Compound	Symmetry	Case	Theory	Remark	Result
the reaction Ti(CH3CH(CH3)O)(NH2)* + H* → Ti(NH2)* + CH3CH(CH3)OH* on N/Ti-terminated TiN(100)	-	-	RPBE//rev-vdW-DF2	-	reaction barrier referenced to the separately adsorbed reactants 2.17 eV
gas-phase EI fragmentation pathway SiH(SH) + e⁻ → [SiH]⁺ + SH + 2e⁻	-	-	PBE0-D3(BJ)//ωB97X-D3(BJ)	not checked against measurements	thermochemical reaction threshold ΔE(0 K) 11.89 eV
dissociation of gaseous FeH(CO)₃ into FeH(CO)₂ and CO	-	-	ωB97M-V//ωB97X-D3(BJ)	not checked against measurements; far from the other functionals; a ground state's spin is unsure	bond dissociation energy D_0 1.30 eV
RuH(PF₃)₃* → Ru(PF₃)₃* + H* on the Al-terminated RuAl(100) surface	-	-	optB88-vdW//rev-vdW-DF2	the same calculation in rev-vdW-DF2 missed its lab check	ETS − EIS, with the adsorbed reactant as initial state 0.67 eV
CuAu-ordered GaAlAs2	P-4m2	Zr on Al's site, an ordered alloy	DD-RSH-CAM	this method missed its lab check	max. stable charge state q 1 e
AsIn	-	Zr_In defect, charge state +1	r2SCAN	the host's gap nearly or wholly closes in this functional	force constant k of the Zr–As stretch (4 nearest As atoms) 6.9 eV/Å²
NiSi(010) (clean surface, Pnma indexing, b = shortest axis)	-	Cl atom (bonded to Si of the surface) of reacted SiMeCl3 (split into CH3Cl2Si (on Ni and Si) and Cl (on Si)), areal coverage of 0.89 per square nanometer	r2SCAN ΔSCF on r2SCAN+rVV10 geometries	not checked against measurements; the thin slab distorts; the surface is metastable, as it has a lower form; other products may be lower	core-level Cl 2p3/2 binding-energy shift (relative to Cl bonded to Si in gaseous SiMeCl3, after adding the adsorbate-free surface's work function) -2.82 eV; initial-state part of the Cl 2p3/2 shift (relative to Cl bonded to Si in gaseous SiMeCl3, after adding the adsorbate-free surface's work function) -0.16 eV; final-state (screening) part of the Cl 2p3/2 shift (relative to Cl bonded to Si in gaseous SiMeCl3, after adding the adsorbate-free surface's work function) -2.66 eV
Ti-alloyed polar Pca2₁ ZrO₂ with Ti on 6.25% of cation sites	-	(001) thin film, in-plane biaxial strain 0%, one Zr₃₀Ti₂O₆₄ quasirandom supercell, homogeneous ferroelectric switching with the path passing through the tetragonal polymorph	r2SCAN+rVV10	-	volume per cation site at the transition state 33.73 Å^3; calculated electronic band gap (at the transition state) 3.59 eV
the product complex of the gas-phase reaction CH3CH2SH + SiF(OSiH3)3 → HF + Si(OSiH3)3(SCH2CH3)	-	singlet; second reactant: a molecular model of a fluoride; surface modeled: silica	ωB97M-V//ωB97X-D3(BJ)	not checked against measurements	relative enthalpy ΔH at 298 K (isolated reactants taken as zero) 63.0 kJ mol⁻¹
CSi	P6₃mc	(011̄2) cleavage, 4H crystal, C/C termination, one atomic plane divided between the two sides	r2SCAN	not checked against measurements; this cut was chosen for its relaxed work, and a flat one may break fewer bonds	peak tensile stress in unrelaxed cleavage 76.8 GPa; opening displacement at peak traction 0.68 Å
NO adlayer on Si-terminated CoSi₂(111)	-	cell cross-section 1.12 nm^2	r2SCAN+rVV10//rev-vdW-DF2	not checked against measurements; the surface itself rearranges; at best metastable in rev-vdW-DF2	mean energy of adsorption per adsorbed species at 8.1 nm⁻² (more negative = stronger binding, zero = unbound) -2.06 eV
amorphous SiO₂ with 4.1×10¹⁴ OH/cm²	-	reaction C8H11O2Si* + H2 → C8H12O2Si + H* at a full inhibitor layer of trimethoxy(phenyl)silane (bound by SiPh(OMe)3 + H* → SiC8H11O2* + CH4O; 2.1 per nm²), simulation cell cross-section 1.45 nm²	r2SCAN+rVV10	one patch of a glass that a learned potential made; the slab has a lower form	r(H–O) for the bond formed, product structure 0.97 Å
NTa	Fm3̄m	pure shear stress on the (001) plane in the [110] direction	r2SCAN	in r2SCAN the structure is unstable, or nearly so, even before it's strained	relative volume change at 16.6% shear strain 0.4 %; relative volume change at 17.5% shear strain 0.4 %; relative volume change at 21% shear strain 0.5 %; relative volume change at 24.5% shear strain 0.6 %; relative volume change at 28% shear strain 0.7 %; relative volume change at 31.5% shear strain 0.8 %
beta-Ga₂O₃	-	Hᵢ defect, 1×10²⁰ cm⁻³ of defects in the +1 charge state, neglecting phonon-carrier scattering	r2SCAN + T-matrix and Boltzmann transport	this method missed its lab check on dopants that give free carriers; the defect's scattering is probably a little low; the longest shear waves are probably too slow	average inverse phonon lifetime due to defects at 1 THz 0.071 ns⁻¹
amorphous indium gallium zinc oxide with an atomic ratio of In:Ga:Zn = 1:1:2	-	Zn atom (neighbours O at 1.95, 2.00 and 2.03 Å; H at 1.69 Å; nearest metal In at 2.85 Å; 1.69 Å from the defect) at interstitial H (charge -1; as H on metal; nearest metals Zn at 1.7 Å, In at 1.9 Å, Ga at 2.9 Å, Zn at 3.4 Å and Zn at 3.5 Å)	HSE06 ΔSCF on r2SCAN geometries	not checked against measurements; a learned potential made the glass; usually not the lowest form at this charge; without the cell's charged background, about 0.2 eV higher per unit of positive charge	Zn 2p binding energy relative to the average for zinc in the defect-free film 0.41 eV
free-standing (100) slab of polar orthorhombic (Pca21) ZrO₂ with 8 cation layers	-	polarization along c, H₂O adsorbed on both sides, 2 per side per 26 Å² surface cell	one-shot HSE06 on r2SCAN+rVV10 orbitals and geometries	not checked against measurements; sensitive to the arrangement of H	ionization potential change ΔI compared with the bare slab (bulk valence band top to vacuum level, both faces averaged) -1.50 eV
niobium cluster containing 6 atoms, supported on tungsten(110)	-	lowest-energy structure found, unreacted with the surface	RPBE	the same calculation in r2SCAN+rVV10 missed its lab check	island binding energy per atom with respect to well-separated adatoms (> 0 if bound) 0.45 eV; adatom detachment energy (one atom, final state an isolated adatom) 0.78 eV; E_form per atom (vs. bulk metal) -0.05 eV; per-atom atomization energy of the supported cluster, to free atoms and the bare surface 6.43 eV; binding energy relative to separate adsorbed clusters of 4 and 2 atoms (positive if bound) 0.75 eV; binding energy relative to separate adsorbed clusters of 3 and 3 atoms (positive if bound) 0.83 eV
gaseous GaH(OEt)⁻	-	singlet, anion of: ethoxohydridogallium	ωB97X-D3(BJ)	-	charge on the Ga atom from Hirshfeld population analysis (HPA) -0.22 e; partial charge (Hirshfeld) of the lone H on central Ga -0.26 e; Hirshfeld fragment charge of the ethoxido ligand -0.52 e
anatase phase of TiO₂	-	(112) epitaxial film at a biaxial misfit strain of -3%, C2/c phase	HSE06 on r2SCAN+rVV10 geometries	not checked against measurements	calculated electronic band gap 3.64 eV
amorphous indium gallium zinc oxide with an atomic ratio of In:Ga:Zn = 2:3:1	-	In atom (neighbours O at 2.07, 2.08, 2.11, 2.20, 2.27 and 2.35 Å; nearest metal In at 3.03 Å; 3.05 Å from the defect) at interstitial H (charge +1; as a hydroxyl; nearest metals In at 2.7 Å, In at 2.8 Å, In at 2.9 Å, In at 2.9 Å and In at 3.0 Å)	HSE06 ΔSCF on r2SCAN geometries	not checked against measurements; a learned potential made the glass; without the cell's charged background, about 0.2 eV higher per unit of positive charge	In 3d binding energy relative to the average for indium in the defect-free film 0.07 eV
gas-phase ion-pair formation e⁻ + TiCl3(StBu) → TiCl2(StBu)⁺ + Cl⁻ + e⁻	-	-	B2GP-PLYP-D3(BJ)//ωB97X-D3(BJ)	not checked against measurements	thermochemical reaction threshold ΔE(0 K) 7.86 eV
the gas-phase protolysis Mo(N(CH3)2)4 + HCl → Mo(N(CH3)2)3Cl + HN(CH3)2	-	-	ωB97X-D3(BJ)	-	ΔrS(298 K, 1 bar) 43.4 J/(mol K); zero-point energy difference (products minus reactants) 15.2 kJ mol⁻¹
bare Si(100) p(2×2) surface with tilted dimers	-	Cl atom (bonded to Hf; one of 2 alike) of intact adsorbed HfCl4, areal coverage of 0.85 per square nanometer	HSE06 ΔSCF on r2SCAN+rVV10 geometries	its lab check passed, but had no case like this; at best metastable, as a reacted form is lower; less sure, as electrons probably drifted into a level that the hole pulls down	Cl 2p3/2 binding energy (referenced to the vacuum level of the adsorbate-free surface, calibrated to one measured line) 203.78 eV
monoclinic (P21/c) HfO2 with Nd on 18.8% of the cation sites and compensating vacancies on 4.69% of the O sites	-	stress-free, one quasi-random Hf26Nd6O61 cell	LDA	-	one third of the trace of the static dielectric tensor at fixed strain 18.4; smallest principal static relative permittivity, strain-clamped 16.2; intermediate principal value of the clamped static dielectric tensor 18.5; highest principal static k value at fixed strain 20.6